Simulation summary

Formula & Symmetry & Functional & Remark & Energy of mixing from MgZr3Ir2NiAl2 and MgZr3Ir2NiGa2 in the Amm2 structure [meV/atom] \\
\hline
MgZr3Ir2NiAlGa & Pm & DFT-HSE06 & doubtful: it includes the strain energy of another functional's geometry & -3.765 \\